Simulation summary

| formula | symmetry | case | method | remark | result | experiment |
|---|---|---|---|---|---|---|
| bcc Fe | - | under uniaxial strain of +1.5% in the [110] direction | DFT (PBEsol) | - | density 8.369 g/cm³; mean distance to the nearest neighbour 2.420 Å; shortest distance from Fe to its first shell of neighbours 2.420 Å; longest distance from Fe to its first shell of neighbours 2.446 Å; mean transverse strain -0.409 % | unstrained Fe (Im-3m): density = 7.86 g/cm³ (pure) |
| Zn2SSe | P-4m2 | - | vdW-DF-C09 | - | bulk modulus 77 GPa | - |
| spinel Fe2TiO4 | No. 227 | - | PET-OMat-S (machine-learned potential) | - | shear modulus (Hill average) 36.50 GPa; Young's modulus (Hill average) 101.5 GPa; elastic constant C11 195.1 GPa; elastic constant C12 132.5 GPa; elastic constant C44 40.47 GPa; Poisson's ratio (Hill average) 0.390 | - |
| cubic Rh | No. 225 | - | AM05 | - | density of states within about 0.2 eV of the Fermi level 1.266 states/eV per atom; mean Fermi velocity 6.221 10⁵ m/s | - |
| rhombohedral Ga2Se3 | No. 166 | - | PBE+D3(BJ) | - | density of states within about 0.2 eV of the Fermi level 0.188 states/eV per atom | - |
| monoclinic InAlO3 | No. 8 | (010) biaxial strain, ε∥ = +1.6%, ε⊥ = 0 | DFT (PBEsol) | doubtful | hole mass (harmonic mean over directions) 2.992 m_e | - |
| rhombohedral HgZnTe2 | No. 160 | - | r2SCAN meta-GGA | - | shear modulus (Hill average) 18.07 GPa; Young's modulus (Hill average) 47.69 GPa; elastic constant C11 70.53 GPa; elastic constant C12 30.74 GPa; elastic constant C13 28.42 GPa | - |
| W2Se3Te | P3m1 | at 8 GPa | PBE0@PBE | - | theoretical smallest direct gap 2.450 eV | - |